Calculated properties

With LDA, we obtain for In2SeS in R3m a formation energy per atom of -0.53 eV atom⁻¹.

Calculations on InTlPAs in Pmm2, No. 25 with r²SCAN yield a formation energy per atom of -0.15 eV atom⁻¹.